First-principles data

Calculations on Ba2Pd6GeB [R-3m] with r2SCAN yield a bare conduction-electron plasma energy E_p of 2.85 eV, a lowest principal unscreened plasma frequency of 2.59 eV, a lowest volume plasmon energy E_p of 11.24 eV, a fraction of incident sunlight absorbed by an opaque specimen of 47 %, a daylight transmission at 10 nm thickness of 29 % and a width of the hyperbolic frequency range of 0.00 eV. With r2SCAN+rVV10, we obtain for Ba2Cu2SbP [P-6m2] a bare conduction-electron plasma energy E_p of 1.65 eV, a lowest principal unscreened plasma frequency of 0.91 eV, a lowest volume plasmon energy E_p of 0.62 eV, a photon-energy span of the clear window above the plasmon of 0.39 eV, a fraction of incident sunlight absorbed by an opaque specimen of 64 % and a daylight transmission at 10 nm thickness of 35 %. With r2SCAN, we obtain for TiCoNiPt [Pmmm] a bare conduction-electron plasma energy E_p of 3.21 eV, a lowest principal unscreened plasma frequency of 2.87 eV, a lowest volume plasmon energy E_p of 12.10 eV, a fraction of incident sunlight absorbed by an opaque specimen of 37 %, a daylight transmission at 10 nm thickness of 8 % and a width of the hyperbolic frequency range of 0.00 eV. Calculations on Ba4MgSb3O12 [Im-3m] with r2SCAN yield a bare conduction-electron plasma energy E_p of 2.47 eV, a lowest volume plasmon energy E_p of 1.24 eV, an interband absorption edge of 4.03 eV, a photon-energy span of the clear window above the plasmon of 2.79 eV, a fraction of incident sunlight absorbed by an opaque specimen of 79 % and a daylight transmission at 10 nm thickness of 97 %. Calculations on Ag2I2Cl5 [C2/m] with r2SCAN+rVV10 yield a bare conduction-electron plasma energy E_p of 1.68 eV, a lowest principal unscreened plasma frequency of 0.17 eV, a lowest volume plasmon energy E_p of 1.68 eV, an interband absorption edge of 0.78 eV, a photon-energy span of the clear window above the plasmon of 3.16 eV and a fraction of incident sunlight absorbed by an opaque specimen of 74 %. Calculations on TiNi2P2 [P-3m1] with r2SCAN yield a bare conduction-electron plasma energy E_p of 4.05 eV, a lowest principal unscreened plasma frequency of 3.87 eV, a lowest volume plasmon energy E_p of 8.87 eV, a fraction of incident sunlight absorbed by an opaque specimen of 44 %, a daylight transmission at 10 nm thickness of 24 % and a width of the hyperbolic frequency range of 0.00 eV. With r2SCAN, we obtain for Na2Tl7 [P-31m] a bare conduction-electron plasma energy E_p of 5.01 eV, a lowest principal unscreened plasma frequency of 4.34 eV, a lowest volume plasmon energy E_p of 9.98 eV, a negative of the ratio of the real to the imaginary part of the permittivity at 633 nm of 1.3, a fraction of incident sunlight absorbed by an opaque specimen of 21 % and a daylight transmission at 10 nm thickness of 25 %. With r2SCAN, we obtain for MnCoAl2 [P4/mmm] a bare conduction-electron plasma energy E_p of 4.74 eV, a lowest principal unscreened plasma frequency of 4.11 eV, a lowest volume plasmon energy E_p of 4.00 eV, a photon-energy span of the clear window above the plasmon of 0.00 eV, a fraction of incident sunlight absorbed by an opaque specimen of 46 % and a daylight transmission at 10 nm thickness of 32 %.